Computed values

r²SCAN run on monoclinic LaCuSe2 [#14], P substitutional on Se (PSe) (5-fold site), doped with 12.5% phosphorus finished: theoretical maximum gap around the Fermi energy = 1.108 eV, theoretical highest occupied to lowest unoccupied eigenvalue gap = 0.000 eV